According to r²SCAN, Sc3Hf2TaN6 [C2/m] has a calculated E_gap of 0.00 eV.